compound  case  functional  remark  ¹⁷O quadrupole coupling C_Q (eQV_zz/h) [MHz]
reduced-density amorphous InGaZnO4 (ρ = 5.53 g cm⁻³)  O atom (bonded to 3 In and 1 Zn; 2.60 Å from the defect) at an O vacancy (charge +2; the missing O was bonded to 3 In; nearest metals In at 2.3 Å, In at 2.4 Å, In at 3.0 Å, Ga at 3.5 Å and In at 3.6 Å)  HSE06 on r²SCAN geometries  such values missed their lab check; a learned potential made the glass; includes a lasting rearrangement of the glass  2.91
amorphous 10:1:1 indium-gallium-zinc oxide  O atom (bonded to 4 In; 3.57 Å from the defect) at interstitial H (charge -1; as H on metal; nearest metals In at 1.8 Å, In at 1.9 Å, Ga at 3.1 Å, Ga at 3.3 Å and In at 3.3 Å)  LAK on r²SCAN geometries  such values missed their lab check; a learned potential made the glass; usually not the lowest form at this charge; includes a lasting rearrangement of the glass  2.51